Computed values

Compound, Space group, Functional, Result
cubic CIn2OSc6, No. 225, r2SCAN meta-GGA, CIELAB lightness 75; color coordinate a* 0.00; CIE b* -3; C*_ab 3
rhombohedral Al2CaO7Sb2, No. 155, r2SCAN meta-GGA, volume 15 Å3/atom